Computed values

| Compound | Symmetry | System | Theory | Remark | Result |
|---|---|---|---|---|---|
| cubic In-Sn compound InSn | Pm-3m, cubic | zinc atom occupying an indium lattice site (Zn<sub>In</sub>), 1 out of 16 | revPBE+D3(BJ) | doubtful | electronic density of states near the Fermi level (within about 0.4 eV) 0.446 states/eV per atom |
| hcp Zr | - | - | AM05 | - | electronic density of states near the Fermi level (within about 0.4 eV) 1.054 states/eV per atom |
| orthorhombic cobalt nickel silicide (CoNi<sub>3</sub>Si<sub>8</sub>) | Cmmm, orthorhombic | silver atom occupying a nickel lattice site (Ag<sub>Ni</sub>) (site 1 of 2), 1 out of 6 | PBE | - | electronic density of states near the Fermi level (within about 0.4 eV) 0.283 states/eV per atom |
| orthorhombic Ru-Co-Al compound Ru<sub>2</sub>CoAl<sub>3</sub> | Cmmm, orthorhombic | - | r²SCAN+rVV10 | doubtful | electronic density of states near the Fermi level (within about 0.4 eV) 0.585 states/eV per atom |
| trigonal NbTaS<sub>3</sub>Se | P3m1, trigonal | neutral carbon interstitial (C<sub>i</sub>), 24-atom simulation cell | optB88-vdW | doubtful | electronic density of states near the Fermi level (within about 0.4 eV) 0.540 states/eV per atom |
| tetragonal NbSiAs | P4/nmm, tetragonal | neutral niobium monovacancy (V<sub>Nb</sub>), 24-atom simulation cell | PBEsol | - | electronic density of states near the Fermi level (within about 0.4 eV) 0.278 states/eV per atom |
| rhombohedral manganese cobalt copper antimonide (Mn<sub>2</sub>CoCuSb<sub>2</sub>) | R3m, rhombohedral | neutral manganese monovacancy (V<sub>Mn</sub>) (4-fold site), 24-atom simulation cell | PBE | - | electronic density of states near the Fermi level (within about 0.4 eV) 0.435 states/eV per atom; spin polarization near the Fermi level 48.81 %; cell spin magnetic moment 25.35 Bohr magnetons; largest local spin magnetic moment μ<sub>spin</sub> 3.570 Bohr magnetons |
| trigonal cadmium tin selenide (Cd<sub>2</sub>SnSe<sub>3</sub>) | P-3m1, trigonal | neutral antisite selenium on the tin sublattice (Se<sub>Sn</sub>), 24-atom simulation cell | PBE | - | electronic density of states near the Fermi level (within about 0.4 eV) 0.121 states/eV per atom |
| Pt6Ge2Si | P-6 | - | PBEsol | - | electronic density of states near the Fermi level (within about 0.4 eV) 0.211 states/eV per atom |
| trigonal GaInAsSb | P3m1, trigonal | lead atom occupying an indium lattice site (Pb<sub>In</sub>) (next to 1 As and 3 Sb), 1 out of 8 | revTPSS | - | electronic density of states near the Fermi level (within about 0.4 eV) 0.126 states/eV per atom |
| tetragonal Pd-Pb compound PdPb<sub>2</sub> | I4/mcm, tetragonal | - | LDA | - | electronic density of states near the Fermi level (within about 0.4 eV) 0.477 states/eV per atom |
| orthorhombic W<sub>2</sub>GeSiO<sub>8</sub> | Cmmm, orthorhombic | nitrogen atom occupying an oxygen lattice site (N<sub>O</sub>) (next to 1 Si), N doping level: 12.5% | PBE | - | electronic density of states near the Fermi level (within about 0.4 eV) 0.187 states/eV per atom |
| trigonal tantalum tin sulfide (TaSn<sub>2</sub>S<sub>6</sub>) | P-3m1, trigonal | neutral antisite tin on the sulfur sublattice (Sn<sub>S</sub>) (site 1 of 3), 36-atom simulation cell | PBE | - | electronic density of states near the Fermi level (within about 0.4 eV) 0.283 states/eV per atom |
| trigonal ReWS<sub>3</sub>Se | P3m1, trigonal | - | PBE | - | electronic density of states near the Fermi level (within about 0.4 eV) 0.364 states/eV per atom |
| cubic tantalum niobium carbide (TaNb<sub>3</sub>C<sub>4</sub>) | Pm-3m, cubic | - | PBEsol | - | electronic density of states near the Fermi level (within about 0.4 eV) 0.343 states/eV per atom; alloy formation enthalpy from the Fm-3m parent compounds TaC and NbC -2.503 meV per atom |
| rhombohedral hafnium vanadium hydride (HfVH<sub>4</sub>) | R-3m, rhombohedral | - | LDA | doubtful | electronic density of states near the Fermi level (within about 0.4 eV) 0.512 states/eV per atom; largest local spin magnetic moment μ<sub>spin</sub> 0.276 Bohr magnetons |